Simulation summary

1. ordered Ti₀.₅Zr₀.₅Zn in Fm-3m, at the lattice parameters of HfZrZn₂: r²SCAN (remark: doubtful) Fermi velocity averaged over the Fermi surface 2.473 10⁵ m/s
2. Ag3 Pd1 in Pm-3m: rMS-RPBEl Fermi velocity averaged over the Fermi surface 8.934 10⁵ m/s
3. Mg1 Sn1 in P-6m2: PBEsol+D3(BJ) (remark: doubtful) Fermi velocity averaged over the Fermi surface 12.69 10⁵ m/s
4. La2InSi in P4/mmm, on the lattice of La2InGa: v2-sregTM (remark: doubtful) Fermi velocity averaged over the Fermi surface 2.819 10⁵ m/s
5. Sn1 Ti3 in Pm-3m, +0.5% uniaxial deformation along [111]: HSEsol (remark: doubtful) Fermi velocity averaged over the Fermi surface 2.204 10⁵ m/s
6. Al1 Ti1 in P2₁/m: HSEsol (remark: doubtful) Fermi velocity averaged over the Fermi surface 2.829 10⁵ m/s
7. Ag1 Nb1 in P4/nmm: revTPSS (remark: doubtful) Fermi velocity averaged over the Fermi surface 5.114 10⁵ m/s
8. N1 Ru2 Zr1 in Cmmm: r²SCAN (remark: doubtful) Fermi velocity averaged over the Fermi surface 3.639 10⁵ m/s
9. ordered AgIn₀.₅Ga₀.₅ in P4/mmm, at the lattice parameters of Mg₂InGa: r²SCAN (remark: doubtful) Fermi velocity averaged over the Fermi surface 10.57 10⁵ m/s
10. Ag1 Al1 Sc1 Zn1 in F-43m: r²SCAN Fermi velocity averaged over the Fermi surface 8.504 10⁵ m/s
11. Al1 Au1 Pt2 in P4/mmm: optPBE-vdW (remark: doubtful) Fermi velocity averaged over the Fermi surface 4.535 10⁵ m/s
12. Cu1 Ge1 Zr2 in P4/mmm, at the lattice parameters of Ti₂CuGe: HSEsol (remark: doubtful) Fermi velocity averaged over the Fermi surface 4.719 10⁵ m/s
13. Ca3 Zn1 in Pm-3m: HISS (remark: doubtful) Fermi velocity averaged over the Fermi surface 4.242 10⁵ m/s
14. Ag1 Ga1 Ru1 in Pmmm: r²SCAN (remark: doubtful) Fermi velocity averaged over the Fermi surface 5.715 10⁵ m/s
15. Al1 Ca1 Sr2 in P4mm: HSE06 (remark: doubtful) Fermi velocity averaged over the Fermi surface 3.839 10⁵ m/s
16. FeSi in Pm-3m, +1% biaxial strain in the (001) plane: PBEsol (remark: doubtful) Fermi velocity averaged over the Fermi surface 1.680 10⁵ m/s
17. Nb1 Pt2 Zn1 in P4/mmm, at the lattice parameters of MgNbPt₂: PBEsol (remark: doubtful) Fermi velocity averaged over the Fermi surface 6.045 10⁵ m/s
18. L12 PtPd₃ in Pm-3m, biaxially strained by -1% in the (001) plane: SCAN (remark: doubtful) Fermi velocity averaged over the Fermi surface 2.690 10⁵ m/s
19. Ag1 Ca2 In1 in P4/mmm: rev-vdW-DF2 (remark: doubtful) Fermi velocity averaged over the Fermi surface 4.964 10⁵ m/s
20. YHfInAl in P4mm: PBEsol (remark: doubtful) Fermi velocity averaged over the Fermi surface 3.191 10⁵ m/s
21. hcp Rh in P63/mmc: r²SCAN+rVV10 (remark: doubtful) Fermi velocity averaged over the Fermi surface 3.964 10⁵ m/s
22. Ir1 Pt3 in Pm-3m, at the lattice parameters of IrRh₃: r²SCAN (remark: doubtful) Fermi velocity averaged over the Fermi surface 4.134 10⁵ m/s
23. Cu1 In1 Sb2 in P2/m, at the lattice parameters of InAuSb₂: HSE06 (remark: doubtful) Fermi velocity averaged over the Fermi surface 8.739 10⁵ m/s
24. Ga2 Si1 Zr1 in P4/mmm, at the lattice parameters of ZrGa₂Al: PBEsol (remark: doubtful) Fermi velocity averaged over the Fermi surface 6.124 10⁵ m/s, ρλ product along [001] 8.471 10⁻¹⁶ Ω m²